{"formula": "hexagonal La₂O₃", "case": "Ni on the La site, charge +1, spin 2, about Cs symmetry, nucleus: Ni with 4 O at 1.86 to 1.93 Å, part of the defect and with the most spin", "xc": "r2SCAN on HSE06 geometries", "remark": "transition-metal guests' couplings missed their lab check; a lower, rearranged state exists; much of the isotropic part may be the PAW potential's error; the orbital term is left out, and may be large", "isotropic ⁶¹Ni hyperfine coupling a [MHz]": 36.4}